At the r²SCAN+rVV10 shifted to the HSE06 gap level, K2NaPaSe4 (P2/m) shows a long-wavelength index of refraction of 2.25, a high-frequency dielectric constant of 5.05, an optical constant n at 589 nm of 2.44, a long-wavelength birefringence of 0.245, a birefringence at a wavelength of 589 nm of 0.331 and an energy at which direct absorption first reaches 1 per micrometre of 2.58 eV.

At the r²SCAN shifted to the HSE06 gap level, LiVO2F2 (P2_1/m) shows a long-wavelength index of refraction of 1.97, a high-frequency dielectric constant of 3.89, an optical constant n at 589 nm of 2.05, a long-wavelength birefringence of 0.454, a birefringence at a wavelength of 589 nm of 0.558 and an Abbe's number of 16.

At the r2SCAN level, YAg (Cmcm) (remark: elastically unstable) shows an elastic stiffness constant C44 of 21.0 GPa, an elastic stiffness constant C55 of 32.3 GPa and an elastic stiffness constant C66 of -2.6 GPa.

According to r2SCAN, Pd8Sb2P (C2/m) has a ⟨V_Bader⟩(Pd) of 16.3 Å³, a ⟨V_Bader⟩(Sb) of 17.3 Å³ and a ⟨V_Bader⟩(P) of 12.5 Å³.

According to r2SCAN, Ca3Sn (P63/m) has a formation energy of -0.53 eV/atom.

According to r2SCAN, Ni2Rh (Cmcm) has a nearest-neighbour bond length d(Ni–Rh) of 2.51 angstrom and a NN Ni–Ni separation of 2.54 angstrom.

According to r2SCAN, Pd6Ag5Te (Immm) has a real permittivity ε′ at 633 nm of -7.7 and an imaginary part of the dielectric function at 633 nm of 16.

At the r²SCAN+U level, RbTlUCl6 (P-31c) shows a Vzz at the Cl nucleus of 3.70 ×10²¹ V/m², a quadrupole asymmetry parameter for chlorine of 0.77, a magnitude of the Cl quadrupole coupling constant of 7.30 MHz and a highest ν_NQR(Cl) of 4.00 MHz.

According to r²SCAN+rVV10, Zn(IO3)2·2H2O (P-1) has a Zn 3d PDOS per atom integrated over occupied states of 9.9, a VBM-referenced center of mass of the occupied Zn 3d partial DOS of -3.77 eV, a H 1s PDOS per atom integrated over occupied states of 0.4, a VBM-referenced center of mass of the occupied H 1s partial DOS of -7.03 eV, an I 5p PDOS per atom integrated over occupied states of 2.2 and a VBM-referenced center of mass of the occupied I 5p partial DOS of -4.98 eV.

According to r2SCAN, Ti2WPt (P4/mmm) has a real permittivity ε′ at 633 nm of -8.1 and an imaginary part of the dielectric function at 633 nm of 29.

According to r²SCAN+rVV10, CsAgThSe3 (Cmcm) has an electron density-of-states effective mass of 1.3 m0, a 300 K effective density of conduction-band states NC of 3.9e+19 per cm³, a ΔE to next CB of 0.01 eV, a hole effective mass mp* of 0.97 m0, a hole density-of-states effective mass of 1.6 m0 and a valence band effective density of states Nv at 300 K of 5.3e+19 per cm³.

According to r²SCAN+U, Sr2NiIrO6 (P21/c) has an elastic stiffness constant C11 of 230 GPa, an elastic stiffness constant C12 of 105 GPa, an elastic stiffness constant C13 of 128 GPa, an elastic stiffness constant C22 of 234 GPa, an elastic stiffness constant C23 of 97.6 GPa and an elastic stiffness constant C33 of 230 GPa.

According to r2SCAN, Sr7Ca (P-6m2) has a magnetization M of 0.01 μB/atom.

At the r2SCAN level, Sc4W2Ga3C3 (C2/c) shows a Sc 3d PDOS per atom integrated over occupied states of 1.8, an EF-referenced center of mass of the occupied Sc 3d partial DOS of -2.43 eV, a W 5d PDOS per atom integrated over occupied states of 4.8, an EF-referenced center of mass of the occupied W 5d partial DOS of -3.26 eV, a Ga 4s PDOS per atom integrated over occupied states of 1.2 and an EF-referenced center of mass of the occupied Ga 4s partial DOS of -6.22 eV.

According to r²SCAN+SOC, Sc3Fe7Cu2 (R-3m) has an orbital moment μL of Cu for spins parallel to the c axis of 0.011 μB and an orbital contribution to the Cu magnetic moment with spins oriented along the a axis of 0.012 μB.

According to r2SCAN, ScZr2Sn2 (P4/mbm) has a 400–700 nm absorption cross section per volume of a sphere in water in the small-particle limit of 15 μm²/μm³ and a 700–1350 nm absorption cross section per volume of a sphere in water in the small-particle limit of 5.6 μm²/μm³.